DFT results

Q: What does r²SCAN with HSE06 band edges give for substitutional erbium on the bismuth site (Er_Bi) in In4Bi2S9 [P-3c1] (in the growth that favours it most)?
A: The formation energy at the VBM for charge state +3 is 0.75 eV, the formation energy at the VBM for charge state +2 is 0.60 eV, the formation energy at the VBM for charge state 0 is 0.05 eV, the formation energy at the VBM for charge state -1 is 2.20 eV and the formation energy at the VBM for charge state -2 is 4.42 eV.

Task: estimate the r2SCAN result for the (0 0 1) surface of B2AsP [I-42d] (a half-occupied layer of B termination above AsP).
Answer: perpendicular relaxation of the outermost boron atoms away from the slab's central plane -0.57 Å

Task: estimate the r²SCAN with HSE06 band edges result for Mg on Cu's site in Cu2CdSnSe2S2 [C2] (in the growth that favours it most).
Answer: formation energy at the VBM for charge state +1 -0.04 eV and formation energy at the VBM for charge state 0 0.81 eV

Q: What does r²SCAN+rVV10 with HSE06 band edges give for a vacancy on the selenium sublattice (V_Se) in In2SrSe4 [Fddd] (site 32h at 0.0 0.09 0.5, in the growth that favours it most) (remark: further charges may be stable)?
A: The defect formation energy with EF halfway between the VBM and CBM is 1.46 eV.